With r²SCAN, we obtain for LaCuSi in P-6m2 a r2SCAN electron-phonon resistivity at 300 K in the lowest-resistivity direction of 49.04 μΩ-cm, a resistivity ratio of the least conductive to the most conductive direction at the r2SCAN level of 3.1, an electrical resistivity due to phonon scattering at 77 K, calculated with Ziman's formula and the r2SCAN functional of 10.48 μΩ-cm, a temperature coefficient of resistivity (TCR) due to electron-phonon scattering at 300 K, calculated with r2SCAN of 0.36 % per K, a r2SCAN Drude scattering time τ at 300 K of 11.2 fs and a ħω_p (r²SCAN) of 2.63 eV.
With r²SCAN, we obtain for CaGeAs in Cmcm a mass density of 4.06 g/cm3, a formation energy ΔEcp relative to the most competing phases of 175 meV/atom, a cohesive energy of 3.63 eV per atom and a density of states at the Fermi energy of 0.23 per eV per atom.
With r²SCAN+rVV10, we obtain for Se2Br2 in Aea2 a net magnetization of 0.00 Bohr magnetons per atom.
Calculations on Li3Cu2P2 in P3m1 with r²SCAN yield a calculated bandgap of 0.00 eV.
Calculations on BiAuO3 in Pnma with r²SCAN yield a formation energy of -0.72 eV per atom.
Calculations on Zn3PI3 in R3m with GGA-PBE yield a formation energy of -0.36 eV per atom.
With r²SCAN, we obtain for Ba3ZnNb2O9 in P-3m1 a mh* along the heaviest direction of 1.84 m_0, an energy separation to the next band at the valence band maximum of 0.00 eV, a minimum interband spacing to the next-higher band over near-edge electron states of 0.11 eV and a smallest energy separation to the next band among states near the valence band maximum of 0.00 eV.
Calculations on SrPd2Al2 in I4/mmm with GGA-PBEsol yield a mass density of 5.97 g/cm3 and a density of states at the Fermi energy of 0.48 per eV per atom.
Calculations on Y2C2HCl in C2/m with r²SCAN+rVV10 yield a mass density of 4.04 g/cm3, a formation energy ΔEcp relative to the most competing phases of 7 meV/atom, a cohesive energy of 5.71 eV per atom and a density of states at the Fermi energy of 0.19 per eV per atom.
Calculations on Li7Be4Si3B in P-43m with r²SCAN yield a net magnetization of 0.00 Bohr magnetons per atom.
Calculations on NaSn(SO4)F in P-1 with HSE yield a calculated Eg (direct) of 4.80 eV.
With r²SCAN, we obtain for Mn2AuH in I-4m2 a formation energy of -0.17 eV per atom.
With r²SCAN, we obtain for LiRuRhGe in F-43m a net magnetization of 0.00 Bohr magnetons per atom.
With GGA-PBEsol, we obtain for ThIrAu in I4/mmm an e-ph-limited resistivity at 300 K, minimised over current direction of 7.06 μΩ-cm, a ratio of the largest to the smallest principal resistivity of 1.68, a phonon-limited electrical resistivity at 77 K from the Ziman formula of 1.64 μΩ-cm, a phonon-limited temperature coefficient of resistivity α (300 K) of 0.35 % per K, an electron momentum relaxation time at 300 K (Drude model) of 25.9 fs and a DFT-PBEsol intraband plasma frequency of 4.82 eV.
With r²SCAN, we obtain for Cs4GeSi2Te6 in P1 a calculated bandgap of 2.06 eV.
With r²SCAN, we obtain for Na6OS2 in R-3 a mass density of 1.93 g/cm3 and a cohesive energy of 2.84 eV per atom.
Calculations on MgBC in P63/mmc with GGA-PBEsol yield a calculated bandgap of 0.00 eV.
With PBEsol with the coupling to phonons, we obtain for PdSbSe in P213 a Sommerfeld coefficient of 4.34 mJ/(mol K²).
Calculations on Ti3Ni16Ru4P6 in R3m with r²SCAN yield a formation energy of -0.56 eV per atom.
With rev-vdW-DF2, we obtain for Hf2IrSi in Amm2 a formation energy of -0.86 eV per atom.
Calculations on Na3Al(PO4)2 in R3 with GGA-PBEsol yield a mass density of 3.04 g/cm3.
Calculations on Zn(IO3)2 in P21 with G0W0 from r²SCAN (with r²SCAN's spin-orbit coupling added) yield a smallest direct bandgap in single-shot GW (G₀W₀) with spin–orbit effects of 5.44 eV and a calculated offset of the smallest direct gap above the band gap in G0W0 with SOC of 0.04 eV.
With r²SCAN, we obtain for Cs2NaGaF6 in Fm-3m an optical dielectric constant of 2.27, a frequency of the lowest Γ-point optical mode of 84 cm⁻¹ and a maximum zone-center phonon frequency with LO-TO splitting of 495 cm⁻¹.
With the Bethe-Salpeter equation (on r²SCAN's bands), we obtain for Ti2O3(OH)2·2H2O in Fmm2 a S1 exciton binding energy (BSE) of 1.170 eV, an energy of the first bright exciton relative to the lowest singlet exciton of 81 meV, an energy difference ΔE between the first non-dark singlet state and the lowest singlet state of 81 meV, a total oscillator strength density of the lowest-lying bright exciton of 2.81 per nm³, an oscillator strength f of the lowest-energy bright exciton, maximized over light polarization of 8.4 per nm³ and an energy of the lowest singlet exciton relative to the lowest triplet of 218.9 meV.